DFT results

product complex of the gas-phase abstraction Ni(tmeda)Cl2 + OH → Ni(CH3N(CH2)CH2CH2N(CH3)CH3)Cl2 + H2O, doublet; tmeda: tetramethylethylenediamine; r²SCAN-D4//ωB97X-D3(BJ) (remark: not checked against measurements; spin-contaminated); enthalpy relative to the separated reactants at 298 K: -204.7 kJ mol⁻¹
α-AlF3(01-12), five-coordinated site, reaction Al(N2H4)2* + 3 F* → Al vacancy + AlF3(N2H4)2(g) at a top Al atom (originally bonded to 5 F), surface unit cell of 1.92 nm²; HSE06-D3(BJ)//r²SCAN+rVV10 (remark: not checked against measurements; a state may be metastable); ΔE_des of the etch product: 5.49 eV